{"compound": "near-interface N vacancy complexed with 2 H atoms for SiO2 on the polar faces of GaN", "system": "in the GaN, 1.3 Å away from interface 1 with SiO2, gallium face (0001)", "method": "TASK", "remark": "one site in one model; shallow levels aren't counted; the passivant doesn't stay bonded at the defect; the defect moves or rebonds away from this site; includes a wider rearrangement of the stack; its depth differs with its charge", "charge state with minimum formation energy at the GaN VBM [e]": 5, "most stable defect charge when the Fermi energy is at the bottom of the GaN conduction band [e]": -1}
{"compound": "diamond-cubic Ge", "space_group": "Fd-3m", "system": "v_Ge-C_Ge complex, at the measured lattice, charge -3, spin 1/2, about Cs symmetry, nucleus: Ge with 3 Ge at 2.50 to 2.51 Å, 4.12 Å from the atom with the most spin, mean of 2 alike", "method": "DD-PBE0 on HSE06 geometries", "spin density integrated over the atom's Voronoi cell [electrons]": 0.012}
{"compound": "water attack on cluster-modeled SnO2 (Sn(OH)3-OSn(OH)3) with Sn-O bond rupture in aqueous solution", "system": "microsolvated by 3 additional waters, hydrolysis in pure water", "method": "PBE0-D3(BJ)/SMD//B3LYP-D4", "remark": "this method missed its lab check; includes the metal's uptake of water; the metal may hold too few waters; forms with a further bridge, which can be much lower, were left out", "Gibbs free energy of association of the separated reactants into the reactant complex at 25 °C [kJ mol⁻¹]": -75.3, "free energy change from the separate reactants to the Sn-O bond-breaking transition state at 25 °C [kJ mol⁻¹]": -31.2, "product-complex free energy at 25 °C, referenced to the free reactants [kJ mol⁻¹]": -46.3}
{"compound": "adsorbed SiF3N(CH3)2 on Si-terminated Mo5Si3(110)", "method": "optB88-vdW//rev-vdW-DF2", "remark": "the same calculation in rev-vdW-DF2 missed its lab check on binding energies", "free energy of adsorption with harmonic vibrational contributions at 200 °C and 10 Pa [eV]": 0.65, "free energy of adsorption with harmonic vibrational contributions at 300 °C and 10 Pa [eV]": 0.89, "free energy of adsorption with harmonic vibrational contributions at 400 °C and 10 Pa [eV]": 1.14}
{"compound": "the reaction [CH3][N]1[SiH]2[N]([CH3])[C]12[CH3]* → cyclo[C(CH3)N(CH3)SiHN(CH3)]* on Ni/Si-terminated NiSi(010) (axes b < a < c)", "method": "rev-vdW-DF2", "remark": "this method missed its lab check; it probably has a faster way to split; an earlier saddle may be higher; further bonds break past the saddle; the top lies below the separated reactants or products", "E_a,app (from the gas-phase reactant) [eV]": -3.28}
{"compound": "hydroxylated α-Al2O3(0001), with 15.3 bridging OH per nm²", "system": "reaction O-H* + Cu(acac)2 → O-Cu(acac)* + Hacac (first ligand exchange), 1.37 nm² cell", "method": "r²SCAN+rVV10", "Cu-O internuclear distance across the new bond in the optimized product structure [Å]": 1.87}
{"compound": "adsorbate-free Mo(110)", "system": "Cl atom (bonded to Al, and to 2 Mo of the surface) of intact adsorbed AlMeCl2, adsorption density 0.89 nm⁻²", "method": "PBEsol ΔSCF on r²SCAN+rVV10 geometries", "remark": "its lab check passed, but had no case like this; at best metastable, as a reacted form is lower", "Cl 2p3/2 BE (vs. E_F, one-point calibration to experiment) [eV]": 199.36}
{"compound": "amorphous In-Zn-O with In:Zn = 1:2", "system": "O atom (bonded to 1 In and 3 Zn; 3.18 Å from the defect) at an O vacancy (charge +2; the missing O was bonded to 1 In and 3 Zn; nearest metals Zn at 2.5 Å, In at 2.8 Å, Zn at 2.9 Å, Zn at 3.0 Å and Zn at 3.1 Å)", "method": "HSE06 on r²SCAN geometries", "remark": "such values missed their lab check; a learned potential made the glass", "C_Q(¹⁷O) [MHz]": 3.02}